Simulation summary

(001) silicon with a SiO2 overlayer, Si dangling bond (backed by three Si, a model of the Pb1 centre) with added CH3 near the interface, depth in Si = 0.7 Å, relative to interface 2
functional: r2SCAN
remark: one site in one model; the site was built around H, so may be tight; a lower structure may be missing; not checked against measurements
passivation reaction energy (negative if exothermic) exchanging atoms with graphite and H2 molecules (Fermi level at mid-gap of Si): -1.72 eV
passivation reaction energy (negative if exothermic) from CH4, releasing 1/2 H2 (Fermi level at mid-gap of Si): -0.48 eV